Simulation summary

With RPBE ΔSCF on r2SCAN+rVV10 geometries, we obtain for a surface W atom (bonded to H and 10 W; level with the adsorbate-free surface's top heavy atom; one of 4 alike) beside the adsorbed product of the step H2 → H* + H* (H2 dissociates at a bond to H) on clean W(110) (at a coverage of 0.88/nm²) (remark: its lab check passed, but had no case like this; the product may have lower forms) a core-level W 4f7/2 binding energy (from the Fermi level, calibrated to one measured line) of 31.23 eV and a core-level W 4f7/2 binding-energy shift (relative to the substrate's own line) of -0.16 eV.